{"formula": "AlBN2", "sg": "Pmc2_1, no. 26", "case": "neutral N vacancy (V_N) (next to 2 Al and 2 B), 64-atom simulation cell", "xc": "DFT (r2SCAN)", "net spin moment of the cell [μB]": 1, "largest spin moment on one atom [μB]": 0.072}
{"formula": "YInO3 (yttrium indium oxide)", "sg": "R32, no. 155", "case": "N atom occupying an O lattice site (N_O) (site 1 of 2), sublattice concentration 1/18", "xc": "DFT (PBE)", "net spin moment of the cell [μB]": 1, "largest spin moment on one atom [μB]": 0.650}
{"formula": "Li3N (lithium nitride)", "sg": "P6/mmm, no. 191", "case": "neutral Li vacancy (V_Li) (2-fold site), 32-atom simulation cell", "xc": "DFT-LDA", "remark": "doubtful", "net spin moment of the cell [μB]": 0.902}
{"formula": "ordered In0.4Ga0.2Al0.4P", "sg": "Cm, no. 8", "case": "neutral P vacancy (V_P) (site 1 of 5), 30-atom simulation cell", "xc": "DFT (r2SCAN)", "remark": "doubtful: the moment doesn't fit the electron count, so bands are partly filled on this k-mesh", "net spin moment of the cell [μB]": 0.876, "largest spin moment on one atom [μB]": 0.065}
{"formula": "ordered Na0.5Li0.5NbO3", "sg": "R3, no. 146", "case": "neutral Li vacancy (V_Li), 40-atom simulation cell", "xc": "DFT (PBEsol)", "net spin moment of the cell [μB]": 0.976, "largest spin moment on one atom [μB]": 0.073}
{"formula": "Be5O4S", "sg": "R3m", "case": "As substituting for S, 1 in 4", "xc": "DFT (PBEsol)", "remark": "doubtful", "net spin moment of the cell [μB]": 0.092, "largest spin moment on one atom [μB]": 0.018}
{"formula": "GeSiO4", "sg": "Cmmm", "case": "neutral Si vacancy, 24-atom cell", "xc": "vdW-DF-cx", "remark": "doubtful: the moment doesn't fit the electron count, so bands are partly filled on this k-mesh", "net spin moment of the cell [μB]": 3.668, "largest spin moment on one atom [μB]": 0.472}
{"formula": "ordered YTa0.5Nb0.5O4", "sg": "C2, no. 5", "case": "neutral Y vacancy (V_Y) (site 2 of 2), 24-atom simulation cell", "xc": "WC", "net spin moment of the cell [μB]": 2.987, "largest spin moment on one atom [μB]": 0.393}
{"formula": "3C-silicon carbide", "case": "Sb atom occupying a Si lattice site (Sb_Si), sublattice concentration 1/16", "xc": "DFT (r2SCAN)", "remark": "doubtful: the moment doesn't fit the electron count, so bands are partly filled on this k-mesh", "net spin moment of the cell [μB]": 0.777, "largest spin moment on one atom [μB]": 0.018}
{"formula": "K2NaAlF6", "sg": "Fm-3m", "case": "neutral Al vacancy, 40-atom cell", "xc": "PBE+D3", "net spin moment of the cell [μB]": 3, "largest spin moment on one atom [μB]": 0.371}
{"formula": "Fe3CoNi8", "sg": "Pmmm", "case": "Al substituting for Ni (site 2 of 5), 12.5% Al", "xc": "WC", "remark": "doubtful", "net spin moment of the cell [μB]": 13.41}
{"formula": "ordered W0.5Mo0.5S0.5Se1.5", "sg": "P3m1, no. 156", "case": "In atom occupying a Mo lattice site (In_Mo), sublattice concentration 1/4", "xc": "DFT-LDA", "remark": "doubtful", "net spin moment of the cell [μB]": 0.003, "largest spin moment on one atom [μB]": 0.000}
{"formula": "ordered MoSe0.5Te1.5", "sg": "P3m1, no. 156", "case": "neutral Se vacancy (V_Se), 24-atom simulation cell", "xc": "rev-vdW-DF2", "net spin moment of the cell [μB]": 0.029, "largest spin moment on one atom [μB]": 0.008}
{"formula": "ordered Cd0.6Hg0.4Te", "sg": "Cm, no. 8", "case": "Bi atom occupying a Cd lattice site (Bi_Cd) (site 3 of 3), sublattice concentration 1/9", "xc": "PBE+D3(BJ)", "remark": "doubtful", "net spin moment of the cell [μB]": 0.004, "largest spin moment on one atom [μB]": 0.001}
{"formula": "GaSe (gallium selenide)", "sg": "P-6m2, no. 187", "case": "Si atom occupying a Ga lattice site (Si_Ga) (site 1 of 2), sublattice concentration 1/16", "xc": "DFT-LDA", "remark": "doubtful", "net spin moment of the cell [μB]": 0.000, "largest spin moment on one atom [μB]": 0.000}
{"formula": "willemite-II Si3N4", "sg": "I-43d", "case": "neutral Si vacancy, 28-atom cell", "xc": "rSCAN", "net spin moment of the cell [μB]": 4, "largest spin moment on one atom [μB]": 0.509}